Simulation summary

With PBEsol+DMFT, we obtain for ordered Hf0.5Ti0.5Ge [P2/m] a largest long-lived d-shell local moment in the paramagnetic state of 0.122 Bohr magnetons, a maximum instantaneous local moment of a d shell of 1.598 Bohr magnetons and a quasiparticle mass enhancement factor m*/m_b of 1.104.
With SevenNet-l3i5 (machine-learned potential), we obtain for MgAg2TiS4 [I-42m] a Hill-averaged shear modulus G_H of 12.51 GPa, an isotropic Young's modulus in the Voigt–Reuss–Hill (VRH) scheme of 34.83 GPa, a C11 of 62.68 GPa, a C12 of 47.36 GPa, a C13 of 49.18 GPa and a C33 of 69.17 GPa.
Calculations on Au1 Cl1 Li2 [Fm-3m] with PBEsol yield an effective mass of electrons of 0.19 m₀.
Calculations on Mo5 Ta1 [P-3m1] with EAM (force field) (remark: without LO-TO splitting) yield a top zone-centre optical mode of 253 cm⁻¹.
With r²SCAN+SOC, we obtain for NaInSTe [Cc] a heat of formation of -0.9 eV per atom.
Calculations on Au1 Cs3 I2 [I4/mmm] with HSE06 yield a calculated E_gap of 3.4 eV.
With TASK, we obtain for K2HSeI [P21/m] a calculated E_gap of 5.6 eV.
Calculations on Pd1 Pt1 Ti2 [P4/mmm] with r2SCAN yield a DOS near E_F (about ±0.2 eV) of 1.083 states/eV per atom, an avg. Fermi velocity v_F of 3.831 10⁵ m/s, a Drude plasma energy ħω_p averaged over directions of 5.835 eV, an intraband plasma frequency ω_p (E ∥ ab) of 5.480 eV, a c-axis unscreened plasma energy of 6.488 eV and a mean ρ_0 × λ over crystal directions of 6.731 10⁻¹⁶ Ω m².
With r2SCAN, we obtain for Cu2 Se4 Zn1 Zr1 [I-42m] ([001], [100] shear strain component = +1.5%) (remark: without LO-TO splitting) a top zone-centre optical mode of 263 cm⁻¹.
Calculations on Na1 P1 Sr1 [F-43m] with PBEsol+D3 yield a lowest optical phonon frequency at Γ (imaginary shown as negative) of 163.9 cm⁻¹.
Calculations on Bi1 Cl6 Li1 [P312] with PBEsol yield a heat of formation of -0.8 eV per atom.
Calculations on Ga1 In5 P4 Sb2 [C222] (+0.5% uniaxial strain parallel to [010]) with PBEsol yield a lowest optical phonon frequency at Γ (imaginary shown as negative) of 42.56 cm⁻¹.
With HSE06, we obtain for Cu2 In1 La1 O4 [P-3m1] a heat of formation of -1.8 eV per atom.
With LDA, we obtain for ordered W0.25Mo0.75S2 [P-6m2] a heat of formation of -1.1 eV per atom.
Calculations on Ga3 Ni1 Sr1 [I4mm] with HSE06 (remark: without LO-TO splitting) yield a top zone-centre optical mode of 211 cm⁻¹.
With SevenNet-l3i5 (machine-learned potential), we obtain for Zn2SnGeBi4 [I-4] a lowest optical phonon frequency at Γ (imaginary shown as negative) of 17.30 cm⁻¹.